Calculated properties

Rb₂LiScCl₆ (Fm-3m); the RPA on formation and cohesion (on PBEsol's orbitals); formation energy from exact exchange plus RPA correlation (EXX+RPA): -2.31 eV per atom; cohesive energy E_coh from ACFDT-RPA: 3.60 eV per atom
ScNiP (P-62m); r²SCAN; G-modulus: 83 GPa; Young's modulus of elasticity: 210 GPa
V2SiO7 (I-4); GGA-PBE; total magnetic moment per atom: 0.00 μ_B/atom
Na₃Hg₂ (P4₂/mnm); GGA-PBE; D_calc: 5.49 g/cm³; energy above the lowest-energy combination of other phases: 41 meV atom⁻¹; cohesive energy E_c: 0.90 eV per atom; Fermi-level density of states: 0.51 per eV per atom; vs lab value: density = 5.66 g/cm³ (Na3Hg2 type, X-ray density from lattice parameters)
CuMn₂F₆ (P2₁/c); r²SCAN+U; E_form: -2.56 eV per atom
GdAu (Pmma); r²SCAN; E_form: -0.85 eV per atom
K₂TaVN₄ (C222₁), spin-paired calculation; r²SCAN+rVV10; average volume per atom: 17.1 Å³ per atom
AuCl (I41/amd); r²SCAN+rVV10; average volume per atom: 24.3 Å³ per atom
PbHfF₆ (R-3m); HSE; calculated band-gap energy: 6.99 eV
VSbO3 (R-3); r²SCAN+rVV10; maximum atomic magnetic moment μ_max: 1.42 Bohr magnetons; spontaneous magnetization: 0.00 T
As2O3 (Pnn2); GGA-PBE; D_calc: 4.44 g/cm³; energy above the lowest-energy combination of other phases: 171 meV atom⁻¹; cohesive energy E_c: 4.09 eV per atom; vs lab value: As2O3 (arsenolite, Fd-3m): density = 3.86 g/cm³ (298 K); As2O3 (phase not stated): cohesive energy = 4.16 eV per atom (heats of formation)
Sb₂PoO₂ (C2/m); r²SCAN+rVV10; D_calc: 8.04 g/cm³; cohesive energy E_c: 3.51 eV per atom; Fermi-level density of states: 0.07 per eV per atom
K₃CuO₄ (Immm); r²SCAN (remark: the magnetic order is undecided); total magnetic moment per atom: 0.25 μ_B/atom
RbNaIn₂Te₄ (I422); r²SCAN+rVV10; average volume per atom: 33.7 Å³ per atom
CsSbF6 (P-31c); r²SCAN; D_calc: 3.09 g/cm³; cohesive energy E_c: 3.83 eV per atom
GdGa₃ (P6₃/mmc); r²SCAN; E_form: -0.57 eV per atom
Sr₂MnPoO₆ (P2₁/c); r²SCAN+U; D_calc: 6.67 g/cm³; energy above the lowest-energy combination of other phases: 34 meV atom⁻¹
SrCaMg₂Si₂ (Pmc2₁); r²SCAN; D_calc: 2.68 g/cm³; energy above the lowest-energy combination of other phases: 14 meV atom⁻¹; cohesive energy E_c: 3.25 eV per atom
Cs2AgCuF6 (Fm-3m); r²SCAN+rVV10; total magnetic moment per atom: 0.00 μ_B/atom
La₂CuRuO₆ (P-1); r²SCAN; E_form: -2.38 eV per atom
Pd7Ga2 (C2/m); GGA-PBE; calculated band-gap energy: 0.00 eV
Nb₂S₅ (P2₁/m); r²SCAN; calculated band-gap energy: 0.00 eV
KFeO(TeO3) (P3); r²SCAN+rVV10; calculated band-gap energy: 1.32 eV
Be₃Sc₂O₃(BO₃)₂ (R3); r²SCAN; total magnetic moment per atom: 0.00 μ_B/atom